Compound  Symmetry  System  Functional  Remark  Result
Rb5OsO6  C2/m, No. 12  189Os Mössbauer spectroscopy  r2SCAN meta-GGA  -  Os quadrupole coupling constant 14.07 mm/s; zz component of the Os electric-field-gradient tensor in its principal axis system 19.8 ×10²¹ V/m²; osmium electric field gradient (EFG) asymmetry parameter 0.09
Ni5RuPt4  P4/mmm, No. 123  -  r2SCAN + SOC  -  μ_orb of Ru (spins ∥ c) 0.009 μ_B; orbital moment μ_L of Ru with magnetisation parallel to [110] 0.008 μ_B
cubic C (100) deposited on hexagonal Sc2O2S (0001)  -  -  r2SCAN+rVV10 with HSE06 band edges  -  valence band discontinuity ΔE_v (positive if higher in C) 1.71 eV; conduction band discontinuity ΔE_c (positive if higher in C) 3.77 eV
MnPd5Zn4  P4/mmm  -  r2SCAN + SOC  -  μ_orb of Mn (spins ∥ c) 0.012 μ_B; orbital moment of Mn for a-axis magnetisation 0.013 μ_B
Co3MnN4  I-42m, No. 121  -  r2SCAN + SOC  -  magnetocrystalline anisotropy energy per unit volume -1.28 MJ/m³; E_MAE -0.16 meV per magnetic atom
film of a-Ti0.9Al0.1O1.95 on single-layer MoS2  -  -  r2SCAN meta-GGA  a learned potential made the glass; this method failed its lab check  dielectric film density 3.153 g/cm³; gate dielectric optical permittivity ε_opt 4.280
SrMg3Cu  Pm-3m, No. 221  -  r2SCAN meta-GGA  -  zz component of the Mg electric-field-gradient tensor in its principal axis system -2.83 ×10²¹ V/m²; magnesium electric field gradient (EFG) asymmetry parameter 0.00; absolute value of eQV_zz/h at the magnesium nucleus 13.6 MHz; frequency of the uppermost Mg NQR line 4.08 MHz
La4SnSb  C2/c, No. 15  -  r2SCAN meta-GGA  -  formation energy per atom -0.8 eV per atom
V2Ni9Si  P4/mmm  -  r2SCAN + SOC  -  magnetocrystalline anisotropy energy per unit volume 0.15 MJ/m³; E_MAE 0.061 meV per magnetic atom
CaNiO3  P63mc  holes  HSE06 + SOC  -  highest power factor normalised by the relaxation time at room temperature with a Seebeck coefficient of magnitude no less than 100 microvolts per K 5.5 ×10¹⁰ W/(m K² s)
Ag6AuBi  P4/mmm, No. 123  197Au Mössbauer spectroscopy  r2SCAN meta-GGA  -  electric quadrupole splitting at the gold nucleus 0.39 mm/s; zz component of the Au electric-field-gradient tensor in its principal axis system 3.69 ×10²¹ V/m²; gold electric field gradient (EFG) asymmetry parameter 0.00
BaSc3(BO3)4  R32  -  r2SCAN meta-GGA  -  d_NN(B–O) 1.36 Å; d_NN(Sc–O) 2.03 Å; d_NN(Ba–O) 2.65 Å